[transition-state theory on r²SCAN+rVV10] clean TiN(100), reaction C5H13O2Si* + H2O → C5H14O3Si + H* at a full inhibitor layer of trimethoxy(propyl)silane (bound by Si(nPr)(OMe)3 → SiC5H13O2* + CH3O*; 1.7 per nm²), 1.78 nm² surface unit cell, gas-phase pressure of 10 Pa (remark: this method missed its lab check on layers' densities and losses; other bonds change too): kB T² d ln k/dT for the reaction from the adsorbed state at 250 °C = 1.58 eV, log10 A (s⁻¹), reaction from the adsorbed state, 250 °C = 13.1, decadic logarithm of the rate coefficient in s⁻¹ for reaction out of the adsorbed state at 250 °C = -2.2, base-10 logarithm of the reactive sticking coefficient, 250 °C = -13.1
[HSE06-D3(BJ)//r²SCAN+rVV10] (0001)-oriented β-Si3N4 surface functionalized with chlorine at 6.0 atoms/nm² and NH at 6.0 groups/nm², reaction N-H* + HfCl4 → N-HfCl3* + HCl, slab cell with a surface area of 1.50 nm² (remark: r2SCAN+rVV10 missed its lab check on barriers; a lower path may exist): transition-state energy relative to the adsorbed state = 3.60 eV, apparent activation energy relative to the separated reactants = 3.14 eV
[r²SCAN+rVV10] amorphous SiO2 after drying, with exposed, strained Si and a free OH coverage of 1.4 per nm², reaction O-H* + Mo(PhEt)2 → O-Mo(PhEt)(PhEt·H)* (Mo(PhEt)2 = bis(ethylbenzene)molybdenum), slab cell with a surface area of 1.45 nm² (remark: this method missed its lab check on barriers; a lower path may exist; one patch of a glass that a learned potential made; the slab has a lower form): transition-state energy relative to the adsorbed state = 1.60 eV, apparent activation energy relative to the separated reactants = 0.52 eV
[rev-vdW-DF2//r²SCAN+rVV10] clean (111) surface of copper, reaction C4H11O3Si* + H2 → Si(nBu)(OH)3 + H* at a full inhibitor layer of butyltrihydroxysilane (bound by Si(nBu)(OH)3 → SiC4H11O3* + ½ H2; 5.4 per nm²), slab cell with a surface area of 1.48 nm² (remark: r2SCAN+rVV10 missed its lab check on layers' densities and losses; other bonds change too; the reference surface relaxed to a lower form): reaction energy from the separated reactants to the separated products = 1.59 eV, energy required to desorb the gaseous product = 1.14 eV
[transition-state theory on r²SCAN+rVV10] hydroxylated rutile-type SnO2(110) with 4.7 μ1-OH and 4.7 μ2-OH per nm², reaction O-H* + RuCp2 → O-Ru(C5H5)* + CpH (RuCp2 = bis(cyclopentadienyl)ruthenium), 1.29 nm² surface unit cell, gas-phase pressure of 10 Pa (remark: this method missed its lab check on sticking probabilities; other bonds change too; sensitive to the slab's thickness): log10(k_−1/s⁻¹) for the reverse step at 250 °C = 8.8, base-10 logarithm of the reactive sticking coefficient, 250 °C = -16.9
[transition-state theory on ωB97M-V//r²SCAN+rVV10] amorphous HfO2 slab terminated by 6.7 F per nm², reaction Ru(tmm)(CO)3 → Ru(tmm)(CO)2* + CO (Ru(tmm)(CO)3 = tricarbonyl(trimethylenemethane)ruthenium), 1.19 nm² surface unit cell, gas-phase pressure of 10 Pa (remark: r2SCAN+rVV10 missed its lab check on sticking probabilities; one patch of a glass that a learned potential made; the slab has a lower form): kB T² d ln k/dT for the reaction from the adsorbed state at 250 °C = 1.82 eV, decadic logarithm of the rate coefficient in s⁻¹ for reaction out of the adsorbed state at 250 °C = -4.8, log10(k_−1/s⁻¹) for the reverse step at 250 °C = 10.3, base-10 logarithm of the reactive sticking coefficient, 250 °C = -13.0
[RPBE//r²SCAN+rVV10] O-precovered Ru(0001) (θ = 0.25 ML, hcp hollows, 2×2 structure), reaction HfCp(NMe2)3 → C11H22HfN3* + H* (by C-H scission, on the surface's metal atoms; HfCp(NMe2)3 = (cyclopentadienyl)tris(dimethylamido)hafnium), slab cell with a surface area of 1.01 nm² (remark: r2SCAN+rVV10 missed its lab check on barriers; crowded by its periodic images; the adsorbed molecule has a nearly broken bond): transition-state energy relative to the adsorbed state = 0.29 eV
[rev-vdW-DF2//r²SCAN+rVV10] native oxide of molybdenum, modeled as amorphous MoO3 with 4.1 OH per nm², reaction O-H* + Ru(EtCp)(dmpd) → O-Ru(EtCp)* + Hdmpd (Ru(EtCp)(dmpd) = (2,4-dimethylpentadienyl)(ethylcyclopentadienyl)ruthenium), slab cell with a surface area of 1.46 nm² (remark: r2SCAN+rVV10 missed its lab check on barriers; from a constrained structure, not a true saddle; one patch of a glass that a learned potential made): apparent activation energy relative to the separated reactants = -0.48 eV
[r²SCAN+rVV10] Si0.5Ge0.5(100)-(2×1) with the dangling bond of each dimer atom saturated by one H, reaction Ge-H* + HfCp(NMe2)3 → Ge-Hf(C5H5)(NMe2)2* + HNMe2 (HfCp(NMe2)3 = (cyclopentadienyl)tris(dimethylamido)hafnium), slab cell with a surface area of 1.22 nm² (remark: not checked against measurements; one random arrangement of the alloy): reaction energy with the products still adsorbed, referenced to the separated reactants = -0.96 eV, reaction energy from the separated reactants to the separated products = -0.48 eV, energy required to desorb the gaseous product = 0.48 eV
[r²SCAN+rVV10] clean (110) surface of tungsten, reaction [C6H5N]H* + Ru(EtCp)2 → [C6H5N]Ru(EtCp)* + EtCpH (Ru(EtCp)2 = bis(ethylcyclopentadienyl)ruthenium) at a full inhibitor layer of aniline (bound by aniline → C6H6N* + ½ H2; 2.7 per nm²), slab cell with a surface area of 1.48 nm²: Bader charge of the reacting N atom at the transition state = -1.25 e, Bader charge of the reacting H atom at the transition state = 0.20 e, Bader charge of the reacting Ru atom at the transition state = 0.83 e, Bader charge of the reacting C atom at the transition state = -0.09 e
[transition-state theory on rev-vdW-DF2//r²SCAN+rVV10] Si(100)(2×1) saturated with one NH2/H pair per dimer (all NH2 on one side of the row), MoCl5 adsorbed on a full inhibitor layer of butanethiol (bound by BuSH + NH2* → C4H9S* + NH3; 3.4 per nm²), less one molecule per cell,, 1.18 nm² surface unit cell, gas-phase pressure of 10 Pa (remark: not checked against measurements; with estimated vibrations): log10 of the equilibrium fractional coverage by the intact molecule at 400 °C, ignoring reactions = -6.1
[rev-vdW-DF2//r²SCAN+rVV10] disordered RuO2/Ru(0001) with 3.8 OH nm⁻², a stand-in for ruthenium's native oxide, trichloro(cyclopentadienyl)hafnium adsorbed, slab cell with a surface area of 1.57 nm² (remark: not checked against measurements; a structure isn't fully relaxed; includes a change of the surface's moments; its electronic state is in doubt; one patch of a glass that a learned potential made): molecular adsorption energy (negative if bound) = -1.59 eV
[optB88-vdW//r²SCAN+rVV10] amorphous Ta2O5 with 4.7×10¹⁴ OH/cm², dicarbonyl(methylcyclopentadienyl)(nitrosyl)molybdenum adsorbed, slab cell with a surface area of 1.27 nm² (remark: not checked against measurements; one patch of a glass that a learned potential made; the slab has a lower form): molecular adsorption energy (negative if bound) = -1.43 eV
[optB88-vdW//r²SCAN+rVV10] clean (110) surface of molybdenum, reaction MoCl5 → MoCl4* + Cl* at a full inhibitor layer of benzenethiol (bound by PhSH → C6H5S* + ½ H2; 2.0 per nm²), less one molecule per cell,, slab cell with a surface area of 1.54 nm² (remark: not checked against measurements): apparent activation energy relative to the separated reactants = -6.36 eV, reaction energy with the products still adsorbed, referenced to the separated reactants = -6.52 eV
[optB88-vdW//r²SCAN+rVV10] amorphous Al2O3 with an OH density of 7.2 nm⁻², functionalized through Ru(chd)(CO)3 → Ru(chd)(CO)2* + CO, chd = cyclohexadiene, H2 adsorbed, slab cell with a surface area of 1.11 nm² (remark: not checked against measurements; one patch of a glass that a learned potential made; the slab has a lower form): molecular adsorption energy (negative if bound) = -0.13 eV